| formula | space group | case | method | result |
|---|---|---|---|---|
| monoclinic ordered HfBr1.5Cl1.5 | #8 | -2% biaxial strain in the (001) plane | PBE+D3(BJ) | N(E) within ~0.2 eV of EF 0.645 states/eV per atom; strain energy 6.082 meV atom⁻¹; average of the two in-plane principal stresses (tension taken as positive) -1.849 GPa |
| orthorhombic Al2 Cu3 Ni3 | #25 | on the lattice of Ni3Cu3Sn2 | DFT (PBEsol) | N(E) within ~0.2 eV of EF 0.562 states/eV per atom |
| orthorhombic Al1 Ta1 | #65 | - | WC | N(E) within ~0.2 eV of EF 0.361 states/eV per atom; average band velocity magnitude at EF 5.668 10⁵ m/s |
| In3CuSn | Cm | - | DFT (PBE) | N(E) within ~0.2 eV of EF 0.418 states/eV per atom |